Compound; Symmetry; Method; Result
CaRh2Si2; I4/mmm; r²SCAN; "density 6.04 g/cm³; energy above the convex hull of competing phases -115 meV/atom; cohesion energy 5.51 eV/atom; density of states at the Fermi level 0.28 per eV per atom"
(0001)-oriented Cu3Ga4Al surface; R-3m; r²SCAN; specific surface energy 1.06 J m⁻²
AcAg; Pm-3m; r²SCAN; mean atomic volume 30.9 Å^3/atom
RbBiF4; I41/amd; r²SCAN; mean atomic volume 17.4 Å^3/atom